DFT (PBEsol) gives BaCu3Si (No. 160) a lowest optical phonon at the zone centre (negative if imaginary) of 26.46 cm⁻¹.
r2SCAN meta-GGA gives MgCd2HgTe4 (No. 38) a lowest optical phonon at the zone centre (negative if imaginary) of 21.33 cm⁻¹, a mean lattice thermal conductivity at 300 K of 1.838 W/(m K) and a mean lattice thermal conductivity at 300 K with a single isotope of each element of 1.856 W/(m K).
r2SCAN meta-GGA predicts that NiMoO3 (No. 148) (under biaxial strain of -1% in the (0001) plane) has a lowest optical phonon at the zone centre (negative if imaginary) of -198.7 cm⁻¹.
DFT (PBEsol) predicts that Ti2WCu (No. 123) has a lowest optical phonon at the zone centre (negative if imaginary) of 143.6 cm⁻¹, a resistivity from phonons at 300 K (in the basal plane) of 27.61 μΩ cm, a resistivity from phonons at 300 K (along c) of 26.68 μΩ cm, an electron-phonon coupling constant λ of 0.559 and an electrons' mean free path at 300 K of 3.476 nm.
r2SCAN meta-GGA gives MnB4 (No. 58) a lowest optical phonon at the zone centre (negative if imaginary) of 282.0 cm⁻¹.
r2SCAN meta-GGA predicts that AgBiF4 (No. 141) (under biaxial strain of +0.8% in the (001) plane) has a lowest optical phonon at the zone centre (negative if imaginary) of 57.80 cm⁻¹.
DFT-LDA predicts that wurtzite InSb has a lowest optical phonon at the zone centre (negative if imaginary) of 28.78 cm⁻¹.
DFT (PBEsol) predicts that HfFeGa5 (No. 123) has a lowest optical phonon at the zone centre (negative if imaginary) of 98.90 cm⁻¹.
DFT (PBEsol) gives CaHOF (No. 160) (+1.6% biaxial strain parallel to (0001), zero out-of-plane strain) a lowest optical phonon at the zone centre (negative if imaginary) of 219.0 cm⁻¹, a mean electronic relative permittivity of 2.296, a long-wavelength refractive index (mean over directions) of 1.515 and a birefringence (extraordinary less ordinary index) of -0.062.
HSE06 hybrid DFT gives CdY2Ag (No. 123) (under biaxial strain of -1.2% in the (001) plane) a lowest optical phonon at the zone centre (negative if imaginary) of 76.35 cm⁻¹.
DFT-LDA predicts that ZrAl3 (No. 221) (external pressure of 12 GPa) has a lowest optical phonon at the zone centre (negative if imaginary) of 249.2 cm⁻¹.
DFT (PBEsol) predicts that LiCaZnF6 (No. 149) (in the LiSrZnF6 lattice) has a lowest optical phonon at the zone centre (negative if imaginary) of 119.1 cm⁻¹.
SevenNet-0 (machine-learned potential) predicts that In4AlP3Sb2 (No. 44) has a lowest optical phonon at the zone centre (negative if imaginary) of 34.94 cm⁻¹.
r2SCAN meta-GGA predicts that Sc3Co (No. 194) has a lowest optical phonon at the zone centre (negative if imaginary) of -108.5 cm⁻¹.
DFT (PBEsol) gives α-V2O5 a lowest optical phonon at the zone centre (negative if imaginary) of 63.02 cm⁻¹, a mean electronic relative permittivity of 5.457 and a long-wavelength refractive index (mean over directions) of 2.336. When it is measured, the electronic permittivity is 4 and the refractive index is 2.42.
SG4 predicts that CaYCu2Ge2 (No. 164) has a lowest optical phonon at the zone centre (negative if imaginary) of 42.61 cm⁻¹.
DFT (PBEsol) predicts that monoclinic Cu2SiS3 has a lowest optical phonon at the zone centre (negative if imaginary) of 68.95 cm⁻¹.
DFT-LDA gives Cu2ZnI4 (No. 111) a lowest optical phonon at the zone centre (negative if imaginary) of 55.04 cm⁻¹.
SevenNet-0 (machine-learned potential) gives YSi2 (No. 191) a lowest optical phonon at the zone centre (negative if imaginary) of -51.73 cm⁻¹.
r2SCAN meta-GGA gives Ca3Al2Te6 (No. 146) a lowest optical phonon at the zone centre (negative if imaginary) of 21.74 cm⁻¹.
DFT (PBEsol) predicts that chalcopyrite CdSnAs2 (I-42d) has a lowest optical phonon at the zone centre (negative if imaginary) of 40.03 cm⁻¹, a mean lattice thermal conductivity at 300 K of 7.864 W/(m K), a lattice thermal conductivity across the c axis at 300 K of 7.826 W/(m K), a lattice thermal conductivity along the c axis at 300 K of 7.938 W/(m K) and a mean lattice thermal conductivity at 300 K with a single isotope of each element of 8.004 W/(m K). As measured, it has a thermal conductivity of 4 W/(m K) (chalcopyrite, 300 K).
DFT (PBEsol) predicts that NiBi2 (C2/m) (+2.4% uniaxial strain along [001], other dimensions held) has a lowest optical phonon at the zone centre (negative if imaginary) of 52.28 cm⁻¹.
MACE-MPA-0+D3(BJ) (machine-learned potential) gives Cu2ZnIn2Se5 (Cm) (on the lattice of Cu2CdIn2Se5) a lowest optical phonon at the zone centre (negative if imaginary) of 37.49 cm⁻¹.
PET-MAD-S 1.6 (machine-learned potential) predicts that Hf4AuGaN2 (No. 187) has a lowest optical phonon at the zone centre (negative if imaginary) of 50.08 cm⁻¹.
HSE06+D3(BJ) predicts that Ta2Se (No. 129) (under biaxial strain of +2% in the (001) plane) has a lowest optical phonon at the zone centre (negative if imaginary) of 57.56 cm⁻¹.
r2SCAN+D3(BJ) predicts that SbS2 (No. 12) (+1% biaxial strain parallel to (001), zero out-of-plane strain) has a lowest optical phonon at the zone centre (negative if imaginary) of 18.79 cm⁻¹.
PET-MAD-S 1.6+D3(BJ) (machine-learned potential) predicts that InAl3Sb2As2 (No. 8) (under biaxial strain of -0.8% in the (010) plane) has a lowest optical phonon at the zone centre (negative if imaginary) of 37.98 cm⁻¹.
BEEF-vdW gives TiNiIrAl (No. 216) (external pressure of 8 GPa) a lowest optical phonon at the zone centre (negative if imaginary) of 143.0 cm⁻¹.
DFT (PBEsol) gives ZrPt6Al (No. 123) a lowest optical phonon at the zone centre (negative if imaginary) of 85.38 cm⁻¹, a resistivity from phonons at 300 K (in the basal plane) of 25.41 μΩ cm, a resistivity from phonons at 300 K (along c) of 26.21 μΩ cm, an electron-phonon coupling constant λ of 0.250 and an electrons' mean free path at 300 K of 7.786 nm.
DFT-LDA gives InHCl (No. 139) (external pressure of 6 GPa) a lowest optical phonon at the zone centre (negative if imaginary) of 42.76 cm⁻¹.
MACE-MPA-0 (machine-learned potential) gives Ti2Se3 (No. 167) (under biaxial strain of +0.5% in the (0001) plane) a lowest optical phonon at the zone centre (negative if imaginary) of 58.96 cm⁻¹.
DFT (PBEsol) gives zincblende SiGe (+3.6% axial strain in the [001] direction) a lowest optical phonon at the zone centre (negative if imaginary) of 400.6 cm⁻¹.